DFT results

LAK on r2SCAN geometries run on InGaZnO4 (amorphous, quench rate = 270 K/ps), In atom (bonded to 5 O; 3.90 Å from the defect) at interstitial H (charge -1; as H on metal; nearest metals Zn at 1.6 Å, Zn at 1.8 Å, In at 2.7 Å, Zn at 3.2 Å and Zn at 3.6 Å) (remark: such values missed their lab check, which had only other elements; a learned potential made the glass; the structure isn't a minimum in HSE06; usually not the lowest form at this charge) finished: C_Q (e²qQ/h) of ¹¹⁵In = -229 MHz